DFT results

| Compound | Space group | Case | Method | Remark | Result |
|---|---|---|---|---|---|
| monoclinic HfO<sub>2</sub> | P2<sub>1</sub>/c | O vacancy neighboring a Lu substitutional on Hf, O site (4 × Hf, 2.14–2.25 Å), q = -1 | r2SCAN | such values missed their lab check | O 1s XPS binding energy shift from the pristine host (initial-state approximation, one atom 2.2 Å away from the defect center) -0.31 eV; O 1s XPS binding energy shift from the pristine host (initial-state approximation, one atom 2.3 Å away from the defect center) -0.24 eV; O 1s XPS binding energy shift from the pristine host (initial-state approximation, one atom 2.4 Å away from the defect center) -0.51 eV; O 1s XPS binding energy shift from the pristine host (initial-state approximation, one atom 2.8 Å away from the defect center) -0.60 eV; O 1s XPS binding energy shift from the pristine host (initial-state approximation, one atom 2.9 Å away from the defect center) -0.43 eV; O 1s XPS binding energy shift from the pristine host (initial-state approximation, one atom 3.1 Å away from the defect center) -0.14 eV |
| rhombohedral perovskite AlLaO<sub>3</sub> | - | Mg substitutional on Al neighboring a F substitutional on O, charge state 0 | r2SCAN | such values missed their lab check | mean initial-state O 1s binding energy shift of 4 atoms at 2.2 Å from the defect centre, relative to the pristine crystal -0.32 eV; O 1s XPS binding energy shift from the pristine host (initial-state approximation, one atom 3.0 Å away from the defect center) -0.31 eV; mean initial-state O 1s binding energy shift of 2 atoms at 3.3 Å from the defect centre, relative to the pristine crystal 0.08 eV; O 1s XPS binding energy shift from the pristine host (initial-state approximation, one atom 3.4 Å away from the defect center) 0.08 eV; O 1s XPS binding energy shift from the pristine host (initial-state approximation, one atom 3.5 Å away from the defect center) 0.08 eV; O 1s XPS binding energy shift from the pristine host (initial-state approximation, one atom 4.8 Å away from the defect center) 0.18 eV |